When BiRh2Li [Fm-3m] is calculated with r²SCAN, the magnetic moment is 0.00 μB per atom.
When LiAs [P21/c] is calculated with r²SCAN, the magnetic moment is 0.00 μB per atom.
We ran GGA-PBE on Cs2SiSe4 [C2/m] and found that its magnetic moment is 0.00 μB per atom.
We ran r²SCAN on Be2CoTi [I4/mmm] and found that its magnetic moment is 0.00 μB per atom.
We ran GGA-PBE on EuPt4B [P6/mmm] and found that its magnetic moment is 1.11 μB per atom.
We ran r2SCAN+U on Mn4Sr3O9 [P-6m2] and found that its magnetic moment is 0.00 μB per atom.
When ZrO2 [P63/mmc] is calculated with GGA-PBE, the magnetic moment is 0.00 μB per atom.
We ran r2SCAN+rVV10 on SrAuCl [Pnma] and found that its magnetic moment is 0.00 μB per atom.
We ran r²SCAN on Np2Ni13Rh8B6 [Fm-3m] (remark: the magnetic order is undecided) and found that its magnetic moment is 0.03 μB per atom.
We ran r2SCAN+rVV10 on Bi3TlO4Br2 [P4/mmm] and found that its magnetic moment is 0.00 μB per atom.
We ran r2SCAN+U+rVV10 on LiNiMoCl6 [P2221] and found that its magnetic moment is 0.00 μB per atom.
We ran r²SCAN on CrSr2SbO6 [R-3] and found that its magnetic moment is 0.00 μB per atom.
When AlCoSc [Pnma] is calculated with r²SCAN, the magnetic moment is 0.00 μB per atom.
We ran r2SCAN+U on CoBe2O3 [Cmc21] and found that its magnetic moment is 0.00 μB per atom.
When NaCuSe [F-43m] is calculated with r²SCAN, the magnetic moment is 0.00 μB per atom.
We ran r²SCAN on MoP2 [C2/m] and found that its magnetic moment is 0.00 μB per atom.